## thortveitite-type In2Si2O7, Ag incorporated on the In sublattice (Ag_In), sublattice concentration 1/6
LDA+U results
net spin moment of the cell: 2 μB
largest spin moment on one atom: 0.731 μB

## Ca1 Pt2 Sc1 Ti1 (space group I-4m2, #119)
hybrid DFT (HSE06) results
density of states within about 0.4 eV of the Fermi level: 0.608 states/eV per atom

## Al2PAs (space group P-4m2), neutral As-on-P antisite, 32-atom cell
mBJ results
calculated widest gap near the Fermi level: 2.026 eV
calculated gap between filled and empty levels: 2.026 eV

## Al2O3 (space group Pbcn), Ir substituting for Al, 1 in 16
hybrid DFT (HSE06) results
substitution energy: 6.95 eV

## Cu2 Ge2 Mg2 Y1 (space group R-3m, #166), In incorporated on the Ge sublattice (In_Ge), sublattice concentration 1/8
DFT (r2SCAN) results
density of states within about 0.4 eV of the Fermi level: 0.217 states/eV per atom

## Pd3 Pt1 (space group I4/mmm, #139), (100)-oriented surface, 3.9 Å thick film
hybrid DFT (HSE06) results
remark: doubtful: it includes the strain energy of another functional's geometry
surface energy: 1.58 J/m2

## Ag2 Ba1 In1 Mg1 (space group I-4m2, #119), (100)-oriented surface, 6.8 Å thick film
HISS results
calculated band gap: 0.00 eV

## Ba1 Cs2 S4 Th1 (space group P2/m, #10)
DFT-PBEsol results
bulk modulus: 36 GPa

## Fe2CoNi (space group Pmmm), (110) surface, 6.1 Å film
vdW-DF2 results
net magnetic moment: 1.91 μB/atom

## Cu1 Te2 Ti6, (10-10) film, ~12 Å thick, indexed on the ordered crystal's axes, outermost Ti replaced by V
DFT-PBEsol results
net magnetic moment: 0.32 μB/atom

## ordered Hf0.2Zr0.8Se2 (space group C2/m, #12)
r²SCAN+D3(BJ) results
hole mass (harmonic mean over directions): 0.529 m_e

## Ni3 V1, (10-10) film, ca. 8 Å thick, outermost nickel exchanged for palladium
DFT (r2SCAN) results
density of states within about 0.2 eV of the Fermi level: 0.736 states/eV per atom